Computed values

Rh2Cu3 (space group I4/mmm)
functional: SOGGA
DOS near E_F (about ±0.2 eV): 1.246 states/eV per atom
spin polarization ratio near the Fermi energy: -12.99 %
maximum local spin moment: 0.328 Bohr magnetons

V6PtMg (space group Pm-3)
functional: r2SCAN
remark: doubtful: the average over energy may be far from the value at the Fermi level itself, and can even change the other way
DOS near E_F (about ±0.2 eV): 1.124 states/eV per atom

monoclinic MoAs2 (molybdenum diarsenide) (space group C2/m, No. 12), under uniaxial strain of +4.5% in the [001] direction
functional: MGGAC
DOS near E_F (about ±0.2 eV): 0.231 states/eV per atom

orthorhombic Ag5Pt (space group Pmmm, No. 47)
functional: GAM
DOS near E_F (about ±0.2 eV): 0.299 states/eV per atom

PtNiGe2 (space group Pmc21)
functional: vdW-DF-cx
DOS near E_F (about ±0.2 eV): 0.302 states/eV per atom

cubic La3YO (space group Pm-3m, No. 221), pressurized to 1.5 GPa
functional: PBEsol
DOS near E_F (about ±0.2 eV): 0.828 states/eV per atom

tetragonal In3O4I (space group P4/mmm, No. 123), at the lattice parameters of Bi3O4I
functional: LDA
DOS near E_F (about ±0.2 eV): 0.116 states/eV per atom

cubic Ba3La (space group Pm-3m, No. 221)
functional: HSE06
remark: doubtful
DOS near E_F (about ±0.2 eV): 1.788 states/eV per atom

tetragonal BaPtZnGe2 (space group I-4m2, No. 119)
functional: r2SCAN
DOS near E_F (about ±0.2 eV): 0.396 states/eV per atom

Sc4TiO4 (space group I4/m)
functional: HISS
DOS near E_F (about ±0.2 eV): 0.443 states/eV per atom

cubic Cu7P (space group Fm-3m, No. 225)
functional: LDA (VWN)
DOS near E_F (about ±0.2 eV): 0.316 states/eV per atom

tetragonal ZrGeSb (space group P4/nmm, No. 129)
functional: r2SCAN+SOC
DOS near E_F (about ±0.2 eV): 0.329 states/eV per atom

hexagonal ZrVB4 (space group P6/mmm, No. 191), at the lattice parameters of TaVB4
functional: HSEsol+SOC
DOS near E_F (about ±0.2 eV): 0.229 states/eV per atom

TiRhNiCu (space group Pmmm), on the lattice of HfRhNiCu
functional: LDA
DOS near E_F (about ±0.2 eV): 0.380 states/eV per atom
mean carrier speed at the Fermi energy: 2.426 10⁵ m/s
maximum local spin moment: 0.000 Bohr magnetons

trigonal TiCuAl3 (space group P3m1, No. 156)
functional: optB88-vdW
DOS near E_F (about ±0.2 eV): 0.596 states/eV per atom

cubic Hf2VW (space group Fm-3m, No. 225)
functional: optPBE-vdW
DOS near E_F (about ±0.2 eV): 1.271 states/eV per atom
mean carrier speed at the Fermi energy: 3.644 10⁵ m/s
spin polarization ratio near the Fermi energy: 2.04 %
maximum local spin moment: 1.953 Bohr magnetons